Simulation summary

When Sn3Si2GeO12 (space group P2) is calculated with MACE-MPA-0 (machine-learned potential) (remark: doubtful: the cell and its end members may not have kept one structure), the energy of mixing from SnSiO4 and SnGeO4 in the P2 structure is -3.708 meV/atom.
When Sn3SiGe2O12 (space group P2) is calculated with PBEsol (remark: doubtful: it includes the strain energy of another functional's geometry), the energy of mixing from SnSiO4 and SnGeO4 in the P2 structure is 7.860 meV/atom.